## HfPdSn(110) (F-43m)/SrNb2O6(010) (P2_1/c)
r2SCAN+rVV10 results
work of separation per unit area: 1.55 J/m²
shortest nearest-neighbor distance across the interface: 1.94 Å
interfacial dipole: 0.873 eV

## SnO(001) (P4/nmm)/La2GeI2(0001) (R-3m)
r2SCAN+rVV10 results
work of separation per unit area: 0.212 J/m²
shortest nearest-neighbor distance across the interface: 4.05 Å
interfacial dipole: -0.301 eV

## Zr(0001) on Li2O(111) (antifluorite structure)
r2SCAN+rVV10 results
remark: this method failed a lab check: a work of adhesion's change between two substrates
interface separation energy: 0.810 J/m²
W_adh (upper limit 2 × metal surface energy): 0.808 J/m²
contact angle (CA): 126 deg

## SrF2(111) (Fm-3m)/RbErS2(0001) (R-3m)
r2SCAN+rVV10 results
work of separation per unit area: 0.197 J/m²
shortest nearest-neighbor distance across the interface: 3.03 Å
interfacial dipole: 0.317 eV

## Fd-3m YPt2(100) on P63/mmc PtSn(10-10)
r2SCAN+rVV10 results
work of separation per unit area: 2.76 J/m²
shortest nearest-neighbor distance across the interface: 2.64 Å
Φ(film) − Φ(substrate): -0.584 eV

## Hf3Si2(110) (P4/mbm)/AlSb(110) (F-43m)
r2SCAN+rVV10 results
remark: this method failed a lab check: work of separation
work of separation per unit area: 2.41 J/m²

## Fm-3m Pt(110) on P-62m Pt2Ge(10-10), fit 3
r2SCAN+rVV10 results
work of separation per unit area: 3.84 J/m²
shortest nearest-neighbor distance across the interface: 2.39 Å
Φ(film) − Φ(substrate): 0.380 eV

## AuSn(10-10) (P6_3/mmc)/CrSb(10-10) (P6_3/mmc)
r2SCAN+rVV10 results
work of separation per unit area: 1.91 J/m²
shortest nearest-neighbor distance across the interface: 2.79 Å
Φ(film) − Φ(substrate): -0.702 eV

## InGaN2(100) (Pmc2_1) [wurtzite (11-20)]/AlAs(100) (F-43m)
r2SCAN+rVV10 results
work of separation per unit area: 2.11 J/m²
shortest nearest-neighbor distance across the interface: 1.84 Å
interfacial dipole: -0.459 eV

## YbHg(110) (Pm-3m)/TiC(100) (Fm-3m)
r2SCAN+rVV10 results
work of separation per unit area: 2.00 J/m²
shortest nearest-neighbor distance across the interface: 2.37 Å
Φ(film) − Φ(substrate): -1.18 eV

## Fm-3m Al(111) on P2/c InTaO4(110)
r2SCAN+rVV10 results
remark: this method failed a lab check: work of separation
work of separation per unit area: 1.42 J/m²

## Fm-3m PtSn2(111) on P63/mmc Cd(0001)
r2SCAN+rVV10 results
work of separation per unit area: 0.964 J/m²
shortest nearest-neighbor distance across the interface: 2.87 Å
Φ(film) − Φ(substrate): 0.515 eV

## AuSn(10-10) (P6_3/mmc)/CaIn2P2(0001) (P6_3/mmc)
r2SCAN+rVV10 results
remark: this method failed a lab check: work of separation
work of separation per unit area: 1.49 J/m²

## F-43m ZnS(110) on Pm-3m K3AuO(110), fit 3
r2SCAN+rVV10 results
work of separation per unit area: 0.210 J/m²
shortest nearest-neighbor distance across the interface: 3.10 Å
interfacial dipole: 1.43 eV

## Pnma NiSi(001) on I41/a ZrGeO4(001)
r2SCAN+rVV10 results
remark: this method failed a lab check: work of separation
work of separation per unit area: 1.55 J/m²

## Pm-3n V3Sb(110) on Pm-3m ScRh3(110)
r2SCAN+rVV10 results
work of separation per unit area: 6.39 J/m²
shortest nearest-neighbor distance across the interface: 2.25 Å
Φ(film) − Φ(substrate): -0.591 eV